Simulation summary

With RPBE//r2SCAN+rVV10, we obtain for the reaction Cl(g) → Cl(surface) on Cl-covered Si(100) at 8.5 Cl atoms/nm², starting from the clean p(2×2) buckled-dimer surface (simulation cell with a 1.18 nm² cross-section parallel to the surface) (remark: r2SCAN+rVV10 missed its lab check on metals; a rebuilt layer, which a real surface needn't reach) a ΔE<sub>r</sub> averaged over coverage from 0 to this value of -3.28 eV. Calculations on the reaction O(surface) + H2S(g) → S(surface) + H2O(g) on initially bare monoclinic ZrO2(-111), after replacing 6.8 O per nm² by S (1.33 nm² cell) with rev-vdW-DF2//r2SCAN+rVV10 (remark: not checked against measurements) yield a ΔE<sub>r</sub> averaged over coverage from 0 to this value of 0.28 eV and an average reaction energy from 5.3 per nm² to this coverage of 0.69 eV. With HSE06//r2SCAN+rVV10, we obtain for the reaction NH2(surface) + HF(g) → F(surface) + NH3(g) on AlN(10-10), with one NH2 on each top Al and one H on each top N, after replacing 2.2 NH2 per nm² by F (simulation cell with a 0.93 nm² cross-section parallel to the surface) (remark: not checked against measurements) a ΔE<sub>r</sub> averaged over coverage from 0 to this value of -1.48 eV and an average reaction energy from 1.1 per nm² to this coverage of -1.49 eV. Calculations on the reaction O(surface) + F2(g) → 2 F(surface) + 1/2 O2(g) on initially bare anatase TiO2(101), after replacing 7.8 O per nm² by 2 F each (1.16 nm² cell) with RPBE//r2SCAN+rVV10 (remark: not checked against measurements; a rebuilt layer, which a real surface needn't reach) yield a ΔE<sub>r</sub> averaged over coverage from 0 to this value of -3.99 eV. With r2SCAN+rVV10, we obtain for the reaction H(g) → H(surface) on H-adsorbed Rh(111) (θ = 4.0 H/nm², initially adsorbate-free surface) (simulation cell with a 0.75 nm² cross-section parallel to the surface) (remark: this method missed its lab check; r2SCAN+rVV10's magnetism here may be an artefact) a ΔE<sub>r</sub> averaged over coverage from 0 to this value of -2.96 eV. With RPBE//r2SCAN+rVV10, we obtain for the reaction O(surface) + F2(g) → 2 F(surface) + 1/2 O2(g) on rearranged form of fluorinated β-Ga2O3(010), with terminal F and bridging F, after replacing 0.7 O per nm² by 2 F each (simulation cell with a 1.37 nm² cross-section parallel to the surface) (remark: not checked against measurements) a ΔE<sub>r</sub> averaged over coverage from 0 to this value of -3.19 eV. Calculations on the reaction O(surface) + F2(g) → 2 F(surface) + 1/2 O2(g) on initially bare amorphous InGaZnO<sub>4</sub> surface after substitution of 2 F for each of 0.9 O atoms per nm² (simulation cell with a 1.16 nm² cross-section parallel to the surface) with RPBE//r2SCAN+rVV10 (remark: not checked against measurements; one patch of a glass that a learned potential made) yield a ΔE<sub>r</sub> averaged over coverage from 0 to this value of -4.21 eV. Calculations on the reaction NH2(surface) + HF(g) → F(surface) + NH3(g) on β-Si<sub>3</sub>N<sub>4</sub>(0001) with 6.0 NH<sub>2</sub> per nm² and 6.0 NH per nm², after exchanging 4.0 NH<sub>2</sub> per nm² for F (simulation cell with a 1.50 nm² cross-section parallel to the surface) with RPBE//r2SCAN+rVV10 (remark: not checked against measurements) yield a ΔE<sub>r</sub> averaged over coverage from 0 to this value of -1.14 eV and an average reaction energy from 2.0 per nm² to this coverage of -1.09 eV.